First-principles data

Q: What does r²SCAN+rVV10 and r²SCAN give for Cu2MgSiTe4 (I-42m) (remark: signs depend on the cell's orientation)?
A: The e14 coefficient is -0.04 C m⁻² and the e36 coefficient is -0.01 C m⁻².

Task: estimate the HSE06 + spin-orbit coupling result for conduction electrons in O8 Sr3 Ta2 (C2/c, #15).
Answer: maximum power factor divided by relaxation time at 300 K 8.9 ×10¹⁰ W/(m K² s), maximum power factor divided by relaxation time at 600 K 13 ×10¹⁰ W/(m K² s) and maximum power factor divided by relaxation time at 900 K 14 ×10¹⁰ W/(m K² s)

Task: estimate the DFT (r2SCAN) result for NdAuIn (P-62m).
Answer: (1/ρ)(dρ/dT) at 300 K 0.34 % per K, electrical resistivity at 77 K 9.7 uOhm cm, 8 nm wire resistivity at 300 K along the best of three axes 30 uOhm cm, current-weighted MFP at 300 K 6.5 nm, Drude scattering time τ at 300 K 11 fs and electronic part of the thermal conductivity at 300 K derived from the electrical resistivity via the W–F law 16 W/(m K)

Q: What does HSE06 + spin-orbit coupling give for conduction electrons in Al2 Ge1 S1 (I-42d, #122)?
A: The maximum power factor divided by relaxation time at 300 K is 5.3 ×10¹⁰ W/(m K² s), the maximum power factor divided by relaxation time at 600 K is 18 ×10¹⁰ W/(m K² s) and the maximum power factor divided by relaxation time at 900 K is 35 ×10¹⁰ W/(m K² s).

Q: What does DFT (r2SCAN) give for CuCoGeS4 (Imma)?
A: The average on-site harmonic force constant for copper is 83 N/m, the average on-site harmonic force constant for cobalt is 253 N/m, the average on-site harmonic force constant for germanium is 176 N/m and the average on-site harmonic force constant for sulfur is 179 N/m.

Q: What does r²SCAN+rVV10 and r²SCAN give for Cd4BeTe5 (I-4)?
A: The average LO phonon energy is 22 meV.

Q: What does DFT (r2SCAN) give for ScPtZn (Cmcm)?
A: The rms displacement of Sc along the a axis at 298 K is 0.081 Å, the root-mean-square displacement of scandium atoms along b at 298 K is 0.076 Å, the rms displacement of Sc along c at 298 K is 0.077 Å, the rms displacement of Pt along the a axis at 298 K is 0.070 Å, the root-mean-square displacement of platinum atoms along b at 298 K is 0.080 Å and the rms displacement of Pt along c at 298 K is 0.078 Å.

Task: estimate the DFT (r2SCAN) result for Cs1 Np1 O8 P2 (P-3, #147).
Answer: average on-site harmonic force constant for cesium 22 N/m, average on-site harmonic force constant for neptunium 500 N/m, average on-site harmonic force constant for phosphorus 934 N/m and average on-site harmonic force constant for oxygen 306 N/m

Q: What does HSE06 + spin-orbit coupling give for conduction electrons in N6 O1 P4 (Pnnm, #58)?
A: The thermoelectric power at 300 K and a carrier density of 1e+18 cm⁻³ is -562 μV K⁻¹, the thermoelectric power at 300 K and a carrier density of 1e+19 cm⁻³ is -364 μV K⁻¹, the thermoelectric power at 300 K and a carrier density of 1e+20 cm⁻³ is -173 μV K⁻¹ and the thermoelectric power at 300 K and a carrier density of 1e+21 cm⁻³ is -44 μV K⁻¹.

Task: estimate the DFT (r2SCAN) result for Pb3Zn3WO6(PO4)2 (P321).
Answer: ordinary refractive index 2.019 and refractive index for light polarized along the c axis 1.980

Task: estimate the hybrid DFT (HSE06) result for the Hf 4f7/2 core level of ordered Hf0.5Zr0.5O2 (P-1, #2).
Answer: VBM-referenced binding energy (BE) 13.60 eV

Q: What does DFT (r2SCAN) give for Ge1 Li2 Zn1 (F-43m, #216)?
A: The highest infrared-active longitudinal optical mode frequency is 376 cm⁻¹.